Simulation summary

DFT-LDA run on AlOCl (aluminium oxychloride) (P2/c), lattice parameters set to FeOCl values finished: hole effective mass (harmonic mean over directions) = 1.741 mₑ
PBEsol+U run on PbMgS2 (R3m) finished: hole effective mass (harmonic mean over directions) = 0.746 mₑ
GGA-PBE run on SnPtS2Se2, sheet, +1.2% biaxial strain in its plane finished: hole effective mass (harmonic mean over directions) = 0.447 mₑ, E(ε) − E(0) = 2.860 meV/atom, avg. in-plane σ_2D (tension > 0) = 1.024 N/m
LAK run on TiSiO4 (F-43m) (remark: doubtful) finished: hole effective mass (harmonic mean over directions) = 1.657 mₑ